First-principles data

| Compound | Space group | Method | Remark | Surface energy [J/m²] |
|---|---|---|---|---|
| (1 1 0)-oriented Ga₈As₇N surface | No. 216 | DFT-r2SCAN | - | 0.58 |
| (1 0 0)-oriented spinel Cr₂ZnO₄ surface | - | DFT-r2SCAN | may be polar | 1.97 |